formula  space group  case  functional  smallest-magnitude principal value of the ¹³C hyperfine tensor [MHz]  A(¹³C) principal value (second largest in magnitude) [MHz]  largest-magnitude principal value of the ¹³C hyperfine tensor [MHz]  core spin-polarisation contribution to the ¹³C Fermi contact term [MHz]
4H-SiC  P63mc  vanadium (V, which isn't a vacancy) on Si's site next to a vacancy of C, 4H polytype, charge +2, spin 1/2, on the hexagonal site of C and the quasi-cubic site of Si, about Cs symmetry, nucleus: C with 3 Si at 1.88 to 1.90 Å and 1 V at 1.93 Å, 1.93 Å from the atom with the most spin, mean of 2 alike  HSE06  -16.6  -20.2  -26.0  6.55
diamond (carbon)  -  O(C)-Mg(C) pair, charge -1, spin 1/2, about Cs symmetry, nucleus: C with 4 C at 1.53 to 1.55 Å, 2.34 Å from the atom with the most spin  HSE06  23.3  24.0  32.8  -2.38